Computed values

| compound | symmetry | functional | remark | polycrystalline longitudinal sound velocity [km/s] | transverse wave speed c_T in a polycrystalline solid [km/s] | elastic Debye temperature θ_D [K] |
|---|---|---|---|---|---|---|
| GaAlSb2 | Pmm2 | GGA-PBEsol | - | 4.367 | 2.487 | 268.3 |
| orthorhombic Sc2ZrN3 | #71 | GGA-PBEsol | - | 9.261 | 5.676 | 830.5 |
| Sn3InN | Pm-3m | MACE-MPA-0 (machine-learned potential) | - | 2.422 | 0.585 | 68.88 |
| cubic NbVMo2 | #216 | PET-OMAD-S (machine-learned potential) | - | 5.591 | 2.527 | 342.4 |
| cubic Be5Zn | #216 | MACE-MPA-0 (machine-learned potential) | - | 8.855 | 5.754 | 910.3 |
| monoclinic PdPt5Ag2 | #10 | GGA-PBEsol | - | 4.229 | 1.918 | 259.6 |
| monoclinic HfZr2Ti3N6 | #12 | GGA-PBEsol | doubtful: it relaxed to a cell whose proportions differ from the given one's by over 8% | 8.086 | 4.711 | 710.4 |
| HfV4W | F-43m | PET-OMat-S (machine-learned potential) | - | 4.579 | 1.768 | 241.0 |
| monoclinic ordered LiAgSe0.25S0.75 | #8 | GGA-PBEsol | - | 3.939 | 1.984 | 254.1 |
| cubic ordered Mg0.875Zn0.125 | #225 | PET-MAD-S 1.6 (machine-learned potential) | - | 5.221 | 2.698 | 323.3 |
| monoclinic YSc5N4 | #12 | GGA-PBEsol | - | 7.296 | 4.243 | 574.2 |
| orthorhombic ordered Sr0.5Ca0.5PdAu4 | #44 | GGA-PBEsol | - | 3.666 | 1.794 | 221.5 |